{"compound": "trigonal AlGaNP(11-20) slab", "space_group": "P3m1", "system": "6.9 Å film", "method": "WC", "E_vac − E_CBM [eV]": 3.69}